Formula	Case	Theory	Remark	Result
clean GaN(10-10) surface	F atom (bonded to B, and to Ga of the surface) of intact adsorbed BF3, adsorption density 1.01 nm⁻²	r2SCAN+rVV10	partly dissociated, with a bond stretched by over 18%	d(F–B) 1.56 Å; interatomic distance of the F-Ga bond (adsorbate to substrate) 1.97 Å; height along the surface normal, measured from the adsorbate-free slab's topmost heavy atom 1.5 Å
diamond-cubic Ge	(B_Ge + F_i) complex, at the experimental lattice constant, q = 0, point group Cs	PBEsol	-	F–B bond length at the defect (64-site supercell, single k-point) 1.470 Å